First-principles data

Within PET-OMat-S (machine-learned potential), YMnAl2 (Cmcm) is found to have a mean atomic volume of 19 Å³/atom.